Computed values

compound	symmetry	system	method	result
CaO<sub>4</sub>	#10	-	DFT-r2SCAN	mean density of states in a window of roughly ±0.2 eV centred on E<sub>F</sub> 0.866 states/eV per atom
In5Ga2As2Sb5	Cm	Mg substituting for In (site 3 of 5), 1 in 15	MACE-MPA-0 (machine-learned potential)	substitution energy E<sub>sub</sub> -0.2 eV
Ta8Mo	I4/mmm	neutral H interstitial, 27-atom cell	OFR2	mean density of states in a window of roughly ±0.4 eV centred on E<sub>F</sub> 1.132 states/eV per atom
geikielite (TiMgO<sub>3</sub>)	-	W dopant on a Ti site (W<sub>Ti</sub>), 1 in every 8 substituted	DFT-r2SCAN	net μ<sub>spin</sub> per cell 2 μ_B